{"compound": "cubic cobalt monosilicide (CoSi)", "space_group": "P2_13", "system": "freestanding (100) thin film (t = 1.75 nm), 32 atomic layers, both faces Co/Si-terminated and cut 0.87 Å above the next Co/Si layer, with 5.2 H atoms/nm² adsorbed in an ordered layer on the top face, 300 K, current along the less conductive in-plane <100> axis", "method": "PBEsol on rescaled r²SCAN geometries", "remark": "not checked against measurements; functionals differ widely on its moments", "ballistic conductance normalised to width [G₀/nm]": 3.92, "Sharvin conductance per unit area [×10¹⁵ S/m²]": 0.173, "ballistic conductance per unit area relative to bulk": 2.29, "fraction of bulk conductivity at the same constant scattering time": 1.57, "G↑/(G↑ + G↓) in the ballistic limit (↑ = majority spin) [%]": 44, "ballistic conductance normalized to the clean-film value in the same crystallographic direction": 0.877}
{"compound": "hexagonal rhenium (Re)", "space_group": "P6_3/mmc", "system": "freestanding (10-11) thin film (t = 0.63 nm), 6 atomic layers, both faces Re-terminated and cut 0.35 Å above the next layer, 300 K, current along [11-2-3]", "method": "RPBE on rescaled r²SCAN geometries", "remark": "not checked against measurements", "ballistic conductance normalised to width [G₀/nm]": 7.18, "Sharvin conductance per unit area [×10¹⁵ S/m²]": 0.873, "ballistic conductance per unit area relative to bulk": 0.633, "fraction of bulk conductivity at the same constant scattering time": 0.277}
{"compound": "Ta2Si", "space_group": "I4/mcm", "system": "free-standing 1.16 nm thick (110) film, 11 atomic layers, both faces Ta-terminated and cut 0.75 Å above the next Si layer, 300 K, current along [001]", "method": "RPBE on rescaled r²SCAN geometries", "remark": "not checked against measurements", "ballistic conductance normalised to width [G₀/nm]": 10.1, "Sharvin conductance per unit area [×10¹⁵ S/m²]": 0.666, "ballistic conductance per unit area relative to bulk": 1.34, "fraction of bulk conductivity at the same constant scattering time": 1.17}
{"compound": "cubic gold (Au)", "space_group": "Fm-3m", "system": "freestanding (111) thin film (t = 0.71 nm), 3 atomic layers, with 6.8 O atoms/nm² adsorbed in an ordered layer on the top face, 300 K, current along [10-1]", "method": "RPBE on rescaled r²SCAN geometries", "remark": "not checked against measurements; partly reconstructed from the ideal cut", "ballistic conductance normalised to width [G₀/nm]": 4.48, "Sharvin conductance per unit area [×10¹⁵ S/m²]": 0.477, "ballistic conductance per unit area relative to bulk": 0.547, "fraction of bulk conductivity at the same constant scattering time": 0.407, "ballistic conductance normalized to the clean-film value in the same crystallographic direction": 0.513}
{"compound": "tetragonal niobium arsenide (NbAs)", "space_group": "I4_1md", "system": "freestanding (112) thin film (t = 1.13 nm), 10 atomic layers, unlike faces with the top one Nb-terminated, with 3.2 F atoms/nm² adsorbed in an ordered layer on the top face, 300 K, current along [11-1]", "method": "RPBE on rescaled r²SCAN geometries", "remark": "not checked against measurements; functionals differ widely on its moments", "ballistic conductance normalised to width [G₀/nm]": 2.59, "Sharvin conductance per unit area [×10¹⁵ S/m²]": 0.176, "ballistic conductance per unit area relative to bulk": 5.52, "fraction of bulk conductivity at the same constant scattering time": 2.94, "G↑/(G↑ + G↓) in the ballistic limit (↑ = majority spin) [%]": 54, "ballistic conductance normalized to the clean-film value in the same crystallographic direction": 0.780}
{"compound": "cubic ruthenium aluminide (RuAl)", "space_group": "Pm-3m", "system": "freestanding (110) thin film (t = 4.01 nm), 19 atomic layers, 300 K, current along [1-10]", "method": "PBEsol on rescaled r²SCAN geometries", "remark": "not checked against measurements; a slightly lower magnetic state may exist", "ballistic conductance per unit width for a Fermi level shift of -0.2 eV [G₀/nm]": 53.8, "ballistic conductance per unit width for a Fermi level shift of -0.1 eV [G₀/nm]": 52.4, "ballistic conductance per unit width for a Fermi level shift of +0.1 eV [G₀/nm]": 46.1, "ballistic conductance per unit width for a Fermi level shift of +0.2 eV [G₀/nm]": 39.5}
{"compound": "cubic niobium (Nb)", "space_group": "Im-3m", "system": "freestanding (110) thin film (t = 1.17 nm), 5 atomic layers, with 6.4 H atoms/nm² adsorbed in an ordered layer on the top face, 300 K, current along [001]", "method": "PBEsol on rescaled r²SCAN geometries", "remark": "not checked against measurements", "ballistic conductance per unit width for a Fermi level shift of -0.2 eV [G₀/nm]": 24.3, "ballistic conductance per unit width for a Fermi level shift of -0.1 eV [G₀/nm]": 23.2, "ballistic conductance per unit width for a Fermi level shift of +0.1 eV [G₀/nm]": 21.4, "ballistic conductance per unit width for a Fermi level shift of +0.2 eV [G₀/nm]": 20.5}
{"compound": "orthorhombic titanium disilicide (TiSi2)", "space_group": "Fddd", "system": "freestanding (111) thin film (t = 0.87 nm), with a the shortest axis and c the longest, 14 atomic layers, both faces Si-terminated and cut 0.28 Å above the next Si layer, with 4.4 H atoms/nm² adsorbed in an ordered layer on the top face, 300 K, current along [1-10]", "method": "RPBE on rescaled r²SCAN geometries", "remark": "not checked against measurements", "ballistic conductance per unit width for a Fermi level shift of -0.2 eV [G₀/nm]": 3.98, "ballistic conductance per unit width for a Fermi level shift of -0.1 eV [G₀/nm]": 3.91, "ballistic conductance per unit width for a Fermi level shift of +0.1 eV [G₀/nm]": 3.38, "ballistic conductance per unit width for a Fermi level shift of +0.2 eV [G₀/nm]": 2.87}
{"compound": "orthorhombic zirconium disilicide (ZrSi2)", "space_group": "Cmcm", "system": "freestanding (001) thin film (t = 0.55 nm), 3 atomic layers, 300 K, current along [1-10]", "method": "PBEsol + non-self-consistent spin-orbit coupling on rescaled r²SCAN geometries", "remark": "not checked against measurements", "ballistic conductance per unit width for a Fermi level shift of -0.2 eV [G₀/nm]": 3.63, "ballistic conductance per unit width for a Fermi level shift of -0.1 eV [G₀/nm]": 3.65, "ballistic conductance per unit width for a Fermi level shift of +0.1 eV [G₀/nm]": 3.46, "ballistic conductance per unit width for a Fermi level shift of +0.2 eV [G₀/nm]": 2.81}
{"compound": "PdSi", "space_group": "Pnma", "system": "free-standing 1.38 nm thick (010) film, 8 atomic layers, 300 K, current along [100]", "method": "r2SCAN", "remark": "not checked against measurements", "ballistic conductance per unit width for a Fermi level shift of -0.2 eV [G₀/nm]": 7.74, "ballistic conductance per unit width for a Fermi level shift of -0.1 eV [G₀/nm]": 8.37, "ballistic conductance per unit width for a Fermi level shift of +0.1 eV [G₀/nm]": 8.55, "ballistic conductance per unit width for a Fermi level shift of +0.2 eV [G₀/nm]": 9.31}
{"compound": "hexagonal niobium disilicide (NbSi2)", "space_group": "P6_222", "system": "freestanding (10-10) thin film (t = 0.37 nm), 5 atomic layers, both faces Si-terminated and cut 0.66 Å above the next Si layer, 300 K, current along [0001]", "method": "PBEsol on rescaled r²SCAN geometries", "remark": "not checked against measurements", "ballistic conductance per unit width for a Fermi level shift of +0.2 eV [G₀/nm]": 2.55}
{"compound": "AuAl2", "space_group": "Fm-3m", "system": "free-standing 1.04 nm thick (111) film, 9 atomic layers, both faces Al-terminated and cut 0.87 Å above the next Au layer, 300 K, current along [1-21]", "method": "r2SCAN", "remark": "not checked against measurements", "ballistic conductance per unit width for a Fermi level shift of -0.2 eV [G₀/nm]": 9.80, "ballistic conductance per unit width for a Fermi level shift of -0.1 eV [G₀/nm]": 9.06, "ballistic conductance per unit width for a Fermi level shift of +0.1 eV [G₀/nm]": 9.10, "ballistic conductance per unit width for a Fermi level shift of +0.2 eV [G₀/nm]": 7.41}
{"compound": "Al3Ti", "space_group": "I4/mmm", "system": "free-standing 1.83 nm thick (101) film, D022 structure, 21 atomic layers, both faces Al-terminated and cut 0.87 Å above the next Al layer, 300 K, current along [010]", "method": "RPBE on rescaled r²SCAN geometries", "remark": "not checked against measurements", "ballistic conductance normalised to width [G₀/nm]": 9.97, "Sharvin conductance per unit area [×10¹⁵ S/m²]": 0.416, "ballistic conductance per unit area relative to bulk": 0.775, "fraction of bulk conductivity at the same constant scattering time": 0.628}
{"compound": "cubic Al2Sc", "space_group": "Fd-3m", "system": "freestanding (111) thin film (t = 2.4 nm), 21 atomic layers, both faces Al-terminated and cut 1.64 Å above the next Sc layer, 300 K, current along [1-21]", "method": "r2SCAN", "remark": "not checked against measurements", "ballistic conductance normalised to width [G₀/nm]": 13.5, "Sharvin conductance per unit area [×10¹⁵ S/m²]": 0.436, "ballistic conductance per unit area relative to bulk": 0.796, "fraction of bulk conductivity at the same constant scattering time": 0.629}
{"compound": "VSi2", "space_group": "P6222", "system": "free-standing 1.05 nm thick (0001) film, 5 atomic layers, 300 K, current along [11-20]", "method": "PBEsol on rescaled r²SCAN geometries", "remark": "not checked against measurements", "ballistic conductance normalised to width [G₀/nm]": 5.39, "Sharvin conductance per unit area [×10¹⁵ S/m²]": 0.397, "ballistic conductance per unit area relative to bulk": 0.921, "fraction of bulk conductivity at the same constant scattering time": 0.918, "G↑/(G↑ + G↓) in the ballistic limit (↑ = majority spin) [%]": 45}
{"compound": "Nb3Al", "space_group": "Pm-3n", "system": "free-standing 0.49 nm thick (111) film, 7 atomic layers, both faces Al-terminated, 300 K, current along [1-21]", "method": "RPBE on rescaled r²SCAN geometries", "remark": "not checked against measurements; very sensitive to the Fermi level", "ballistic conductance per unit width for a Fermi level shift of -0.2 eV [G₀/nm]": 3.67, "ballistic conductance per unit width for a Fermi level shift of -0.1 eV [G₀/nm]": 4.16, "ballistic conductance per unit width for a Fermi level shift of +0.1 eV [G₀/nm]": 2.18, "ballistic conductance per unit width for a Fermi level shift of +0.2 eV [G₀/nm]": 2.64}
{"compound": "trigonal Ni2Al3", "space_group": "P-3m1", "system": "freestanding (11-20) thin film (t = 0.4 nm), 2 atomic layers, 300 K, current along [1-100]", "method": "r2SCAN", "remark": "not checked against measurements", "ballistic conductance normalised to width [G₀/nm]": 5.69, "Sharvin conductance per unit area [×10¹⁵ S/m²]": 1.10, "ballistic conductance per unit area relative to bulk": 1.92, "fraction of bulk conductivity at the same constant scattering time": 1.29}
{"compound": "tetragonal molybdenum disilicide (MoSi2)", "space_group": "I4/mmm", "system": "freestanding (110) thin film (t = 1.13 nm), 5 atomic layers, with 5.6 Cl atoms/nm² adsorbed in an ordered layer on the top face, 300 K, current along [1-10]", "method": "PBEsol on rescaled r²SCAN geometries", "remark": "not checked against measurements", "ballistic conductance normalised to width [G₀/nm]": 5.75, "Sharvin conductance per unit area [×10¹⁵ S/m²]": 0.394, "ballistic conductance per unit area relative to bulk": 3.24, "fraction of bulk conductivity at the same constant scattering time": 2.00, "ballistic conductance normalized to the clean-film value in the same crystallographic direction": 0.969}
{"compound": "Pt2Al3", "space_group": "P-3m1", "system": "free-standing 1.9 nm thick (10-10) film, 16 atomic layers, both faces Al-terminated, 300 K, current along [0001]", "method": "PBEsol on rescaled r²SCAN geometries", "remark": "not checked against measurements", "ballistic conductance per unit width for a Fermi level shift of -0.2 eV [G₀/nm]": 7.69, "ballistic conductance per unit width for a Fermi level shift of -0.1 eV [G₀/nm]": 6.70, "ballistic conductance per unit width for a Fermi level shift of +0.1 eV [G₀/nm]": 5.81, "ballistic conductance per unit width for a Fermi level shift of +0.2 eV [G₀/nm]": 5.66}
{"compound": "hexagonal palladium silicide (Pd2Si)", "space_group": "P-62m", "system": "freestanding (0001) thin film (t = 0.9 nm), 5 atomic layers, both faces Pd/Si-terminated and cut 1.75 Å above the next Pd/Si layer, 300 K, current along [11-20]", "method": "r2SCAN", "remark": "not checked against measurements", "ballistic conductance per unit width for a Fermi level shift of +0.2 eV [G₀/nm]": 4.77}
{"compound": "Al3Zr", "space_group": "I4/mmm", "system": "free-standing 2 nm thick (101) film, D023 structure, 41 atomic layers, both faces Al-terminated and cut 0.49 Å above the next Al layer, 300 K, current along [1-1-1]", "method": "PBEsol + non-self-consistent spin-orbit coupling on rescaled r²SCAN geometries", "remark": "not checked against measurements", "ballistic conductance per unit width for a Fermi level shift of -0.2 eV [G₀/nm]": 6.05, "ballistic conductance per unit width for a Fermi level shift of -0.1 eV [G₀/nm]": 6.65, "ballistic conductance per unit width for a Fermi level shift of +0.1 eV [G₀/nm]": 4.88, "ballistic conductance per unit width for a Fermi level shift of +0.2 eV [G₀/nm]": 4.46}
{"compound": "Cu3Al", "space_group": "Pmmn", "system": "free-standing 0.45 nm thick (001) film, with the a axis shorter than b, 4 atomic layers, both faces Al/Cu-terminated and cut 0.77 Å above the next Cu layer, 300 K, current along [010]", "method": "RPBE on rescaled r²SCAN geometries", "remark": "not checked against measurements", "ballistic conductance normalised to width [G₀/nm]": 7.87, "Sharvin conductance per unit area [×10¹⁵ S/m²]": 1.33, "ballistic conductance per unit area relative to bulk": 1.40, "fraction of bulk conductivity at the same constant scattering time": 1.49}
{"compound": "orthorhombic iridium monosilicide (IrSi)", "space_group": "Pnma", "system": "freestanding (001) thin film (t = 3.14 nm), 40 atomic layers, both faces Si-terminated and cut 0.89 Å above the next Ir layer, 300 K, current along [010]", "method": "RPBE on rescaled r²SCAN geometries", "remark": "not checked against measurements", "ballistic conductance normalised to width [G₀/nm]": 26.1, "Sharvin conductance per unit area [×10¹⁵ S/m²]": 0.638, "ballistic conductance per unit area relative to bulk": 0.944, "fraction of bulk conductivity at the same constant scattering time": 0.823}
{"compound": "tetragonal Os2Al3", "space_group": "I4/mmm", "system": "freestanding (101) thin film (t = 0.36 nm), 6 atomic layers, both faces Al-terminated and cut 0.59 Å above the next Al layer, 300 K, current along [1-1-1]", "method": "r2SCAN", "remark": "not checked against measurements", "ballistic conductance normalised to width [G₀/nm]": 1.27, "Sharvin conductance per unit area [×10¹⁵ S/m²]": 0.269, "ballistic conductance per unit area relative to bulk": 0.898, "fraction of bulk conductivity at the same constant scattering time": 0.501}
{"compound": "cubic ScAl", "space_group": "Pm-3m", "system": "freestanding (100) thin film (t = 1.86 nm), 11 atomic layers, both faces Al-terminated, 300 K, current along [011]", "method": "RPBE on rescaled r²SCAN geometries", "remark": "not checked against measurements", "ballistic conductance per unit width for a Fermi level shift of -0.2 eV [G₀/nm]": 11.4, "ballistic conductance per unit width for a Fermi level shift of -0.1 eV [G₀/nm]": 10.9, "ballistic conductance per unit width for a Fermi level shift of +0.1 eV [G₀/nm]": 9.23, "ballistic conductance per unit width for a Fermi level shift of +0.2 eV [G₀/nm]": 9.46}
{"compound": "hexagonal molybdenum phosphide (MoP)", "space_group": "P-6m2", "system": "freestanding (11-20) thin film (t = 0.65 nm), 4 atomic layers, with 5.6 F atoms/nm² adsorbed in an ordered layer on the top face, 300 K, current along [0001]", "method": "PBEsol on rescaled r²SCAN geometries", "remark": "not checked against measurements", "ballistic conductance per unit width for a Fermi level shift of -0.2 eV [G₀/nm]": 7.48, "ballistic conductance per unit width for a Fermi level shift of -0.1 eV [G₀/nm]": 7.89, "ballistic conductance per unit width for a Fermi level shift of +0.1 eV [G₀/nm]": 4.10, "ballistic conductance per unit width for a Fermi level shift of +0.2 eV [G₀/nm]": 4.95}
{"compound": "cubic nickel (Ni)", "space_group": "Fm-3m", "system": "freestanding (111) thin film (t = 1.2 nm), 6 atomic layers, 300 K, current along [10-1]", "method": "PBEsol", "remark": "not checked against measurements", "ballistic conductance per unit width for a Fermi level shift of -0.2 eV [G₀/nm]": 25.5, "ballistic conductance per unit width for a Fermi level shift of -0.1 eV [G₀/nm]": 25.3, "ballistic conductance per unit width for a Fermi level shift of +0.1 eV [G₀/nm]": 26.3, "ballistic conductance per unit width for a Fermi level shift of +0.2 eV [G₀/nm]": 23.8}